Calculations on Zn3YCa2 (P4/mmm) with PBEsol yield a bulk modulus of 45 GPa.